DFT results

At the HSE06 fit to orders, Monte Carlo level, Fe8Ni3TeO18 (No. 143) (transition: either) shows an ordering temperature by the fit to orders in HSE06 of 610 K.